1. BaLi2O7Ta2 (I4/mmm): r²SCAN+rVV10 calculated density 7.29 g/cm^3, E_hull (compound itself excluded from the hull) 11 meV/atom, cohesive energy (E_coh) 6.58 eV atom⁻¹
2. Co4Fe7Ga (P4/mmm): DFT-r2SCAN V/N 11.5 A^3/atom
3. HfVGe (I4/mmm): DFT-PBEsol K_0 167 GPa
4. Si2TaZr2(211) (P4/mbm): the study of adsorption in BEEF-vdW (on RPBE's structures) Bayesian error estimate σ for the adsorption energy of hydrogen (BEEF-vdW) 0.06 eV
5. Ga2Mg4Y (P42/mnm): RPBE N adsorption energy (RPBE) -1.07 eV
6. AlCr3Mg2S8(01-12) (R-3m): the study of adsorption in HSE06 (starting from r²SCAN's structures) C adsorption energy (HSE06) 5.03 eV
7. Ag2CdGeTe4 (I-4): DFT-r2SCAN clamped-ion permittivity ε_∞ computed with the r2SCAN functional 11.76
8. ordered In0.75Ga0.25Sb (I-42m): derived from HSE06, and from the study of doping limits (r²SCAN+rVV10, against HSE06's band edges) width of the Fermi-level window between the doping limits 1.76 eV
9. N4Y3Zr (Pm-3m): DFT-r2SCAN calculated density 6.20 g/cm^3, E_hull (compound itself excluded from the hull) 41 meV/atom, cohesive energy (E_coh) 6.58 eV atom⁻¹, density of states at the Fermi level 0.14 per eV per atom
10. Hg2In2Te (R-3m): r²SCAN+rVV10 minimum anti-site pair energy 0.27 eV
11. thortveitite-type As2Ca2O7 (C2/m): DFT-HSE06 heat of formation -2.16 eV atom⁻¹
12. B2Co3Y (P6/mmm): DFT-r2SCAN heat of formation -0.40 eV atom⁻¹